Simulation summary

TiMoInC in P-6m2 / r2SCAN+SOC / volume: 14.6 Å³/atom